Simulation summary

According to PBEsol, Mg6ZnIn2 (P-62m) has a density of states within about 0.2 eV of the Fermi energy of 0.449 states/eV per atom. According to r2SCAN+D3(BJ), Na2CdSiSe2S2 (C2, No. 5) (remark: doubtful: it includes the strain energy of another functional's geometry) has a ΔH_mix relative to Na2CdSiSe4 (I-42m) and Na2CdSiS4 (I-42m) of 3.584 meV atom⁻¹. According to PET-OMat-S (machine-learned potential), the (001) surface of Pd3CuZn (Cmcm, No. 63) (8.1 Å film) has a surface formation energy of 1.39 J/m2. According to SOGGA, CoPtNi2SiGe (Imm2, No. 44) (remark: doubtful: it includes the strain energy of another functional's geometry) has a ΔH_mix relative to CoPtNi2Ge2 (P4mm) and CoPtNi2Si2 (P4mm) of 6.665 meV atom⁻¹. At the r2SCAN level, a silver dopant on a gold site (Ag(Au)) in MnPd9Au2 (P4/mmm, No. 123) (1 in 4) (remark: doubtful) shows a total magnetization of the cell of 11.63 μ_B. At the v2-sregTM level, W2B (I4/mcm) shows a density of states within about 0.4 eV of the Fermi energy of 0.534 states/eV per atom. According to PBEsol, a neutral oxygen interstitial (O(i)) in La6CO5 (C2/m, No. 12) (36-atom cell) has a density of states within about 0.4 eV of the Fermi energy of 0.326 states/eV per atom. According to PBEsol, Y2PtAg (P4/mmm, No. 123) has a lowest zone-centre optic mode frequency (negative when imaginary) of 72.65 cm^-1.